Simulation summary

Task: estimate the r²SCAN result for Chevrel LiMo$_{6}$Se$_{8}$.
Answer: rms group velocity of electrons at the Fermi energy 1.51 10⁵ m/s, plasma frequency along the a axis 1.39 eV, plasma frequency ω$_{p}$ along b 1.39 eV and ω$_{p}$,c 1.16 eV

Q: What does r²SCAN give for Rh$_{3}$ZnAl$_{2}$ (P4/mmm, No. 123)?
A: The rms group velocity of electrons at the Fermi energy is 7.74 10⁵ m/s, the plasma frequency along the a axis is 5.30 eV, the plasma frequency ω$_{p}$ along b is 5.30 eV and the ω$_{p}$,c is 4.30 eV.

Q: What does r²SCAN give for NaSr2Au4 (P-1)?
A: The rms group velocity of electrons at the Fermi energy is 5.79 10⁵ m/s, the plasma frequency along the a axis is 2.76 eV, the plasma frequency ω$_{p}$ along b is 2.81 eV and the ω$_{p}$,c is 2.87 eV.

Q: What does r²SCAN give for Hf$_{3}$GaC$_{2}$ (P6$_{3}$/mmc, No. 194)?
A: The rms group velocity of electrons at the Fermi energy is 6.69 10⁵ m/s, the plasma frequency along the a axis is 4.59 eV, the plasma frequency ω$_{p}$ along b is 4.59 eV and the ω$_{p}$,c is 1.89 eV.

Q: What does r²SCAN give for MgNi$_{5}$Be$_{4}$ (P4/mmm, No. 123)?
A: The rms group velocity of electrons at the Fermi energy is 6.48 10⁵ m/s, the plasma frequency along the a axis is 5.70 eV, the plasma frequency ω$_{p}$ along b is 5.70 eV and the ω$_{p}$,c is 5.31 eV.

Task: estimate the r²SCAN result for PdAu$_{4}$In$_{2}$ (I4/mmm, No. 139).
Answer: rms group velocity of electrons at the Fermi energy 10.57 10⁵ m/s, plasma frequency along the a axis 7.59 eV, plasma frequency ω$_{p}$ along b 7.59 eV and ω$_{p}$,c 4.37 eV

Task: estimate the r²SCAN result for Sc2Ni3Si (R-3m).
Answer: rms group velocity of electrons at the Fermi energy 4.73 10⁵ m/s, plasma frequency along the a axis 3.67 eV, plasma frequency ω$_{p}$ along b 3.67 eV and ω$_{p}$,c 5.82 eV

Q: What does r²SCAN give for Sc$_{4}$SbS$_{3}$ (P6$_{3}$/mmc, No. 194)?
A: The rms group velocity of electrons at the Fermi energy is 3.94 10⁵ m/s, the plasma frequency along the a axis is 4.04 eV, the plasma frequency ω$_{p}$ along b is 4.04 eV and the ω$_{p}$,c is 1.63 eV.

Task: estimate the r²SCAN result for Na$_{2}$In$_{3}$Ge (Cm, No. 8).
Answer: rms group velocity of electrons at the Fermi energy 7.51 10⁵ m/s, plasma frequency along the a axis 3.21 eV, plasma frequency ω$_{p}$ along b 4.32 eV and ω$_{p}$,c 3.28 eV

Q: What does r²SCAN give for Ba$_{4}$PbBi$_{3}$O$_{12}$ (P$\bar{1}$, No. 2)?
A: The rms group velocity of electrons at the Fermi energy is 5.47 10⁵ m/s, the plasma frequency along the a axis is 2.41 eV, the plasma frequency ω$_{p}$ along b is 2.43 eV and the ω$_{p}$,c is 2.54 eV.

Task: estimate the r²SCAN result for SrPdTl$_{2}$ (Cmcm, No. 63).
Answer: rms group velocity of electrons at the Fermi energy 6.02 10⁵ m/s, plasma frequency along the a axis 4.88 eV, plasma frequency ω$_{p}$ along b 3.94 eV and ω$_{p}$,c 4.48 eV

Q: What does r²SCAN give for L12 PtCu$_{3}$?
A: The rms group velocity of electrons at the Fermi energy is 7.42 10⁵ m/s, the plasma frequency along the a axis is 6.76 eV, the plasma frequency ω$_{p}$ along b is 6.76 eV and the ω$_{p}$,c is 6.76 eV.